{"compound": "rutile GeO2", "space_group": "P42/mnm", "system": "vacancy of O next to interstitial H, charge +1, C2v symmetry, local vibrational mode: the highest of 3", "method": "r²SCAN", "remark": "the H fills the vacancy", "change in harmonic wavenumber upon deuteration at the defect's H site [cm^-1]": -346.7, "harmonic frequency ratio r = ω(H)/ω(D) for deuterium substitution of the defect's hydrogen": 1.363}
{"compound": "2H-tungsten diselenide", "system": "complex formed by a missing selenium atom and oxygen on the selenium site, 2H polytype, at the measured lattice, charge -1, Cs but nearly C3v symmetry, local vibrational mode: the highest of 3", "method": "r²SCAN", "ν_harm(¹⁸O) − ν_harm(¹⁶O) for isotopic substitution of the defect O [cm^-1]": -29.9}
{"compound": "cubic yttrium(III) oxide", "system": "complex formed by silicon on the yttrium site and silicon on the yttrium site, charge +2, C1 symmetry, local vibrational mode: the 8th highest of 8", "method": "r²SCAN", "remark": "its lab check passed, but had no case like this", "harmonic frequency shift Δω of the defect with a ³⁰Si–³⁰Si pair relative to ²⁸Si–²⁸Si [cm^-1]": -4.7}
{"compound": "α-aluminium oxide", "space_group": "#167", "system": "complex formed by carbon on the aluminum site and carbon on the aluminum site, charge +4, Ci symmetry, local vibrational mode: the 4th highest of 6, shared by the defect's C and C", "method": "r²SCAN", "remark": "its lab check passed, but had no case like this", "Δω_harm (¹²C→¹³C at both defect C atoms) [cm^-1]": -38.2}
{"compound": "wurtzite zinc(II) oxide", "system": "complex formed by tin on the zinc site and nitrogen on the oxygen site, charge +1, Cs symmetry, local vibrational mode: the only one found about its light atoms, mainly a stretch of Sn-N", "method": "r²SCAN", "remark": "its lab check passed, but had no case like this", "change in harmonic vibrational frequency on ¹⁵N labelling of the ¹⁴N atom of the defect [cm^-1]": -21.9}
{"compound": "hexagonal La2O3", "space_group": "P-3m1", "system": "N on O's site next to Si on La's site, charge +2, at a 4-fold site of O, C1 symmetry, local vibrational mode: the 3rd highest of 5", "method": "r²SCAN", "remark": "its lab check passed, but had no case like this", "harmonic vibrational frequency shift on substituting ³⁰Si for the defect's ²⁸Si [cm^-1]": -2.5, "change in harmonic vibrational frequency on ¹⁵N labelling of the ¹⁴N atom of the defect [cm^-1]": -3.6, "¹⁶O → ¹⁸O isotope shift of the harmonic frequency for an O atom 1.68 Å from the defect Si atom [cm^-1]": -16.0}
{"compound": "rhombohedral lanthanum aluminum oxide", "space_group": "#167", "system": "complex formed by hydrogen in an interstitial position and fluorine on the oxygen site, charge 0, C1 symmetry, local vibrational mode: the highest of 3", "method": "r²SCAN", "change in harmonic wavenumber upon deuteration at the defect's H site [cm^-1]": -415.0, "harmonic frequency ratio r = ω(H)/ω(D) for deuterium substitution of the defect's hydrogen": 1.397}
{"compound": "4H-SiC", "space_group": "P63mc", "system": "C on Si's site next to Ti on Si's site, 4H polytype, charge -1, C1 symmetry, local vibrational mode: the 2nd highest of 5, mostly of atoms other than the defect's C, in a phonon gap", "method": "r²SCAN", "remark": "its lab check passed, but had no case like this", "harmonic vibrational frequency shift on substituting ¹³C for the defect's ¹²C [cm^-1]": -1.4, "Δω_harm (¹²C→¹³C, one C at 1.66 Å from defect C) [cm^-1]": -10.0}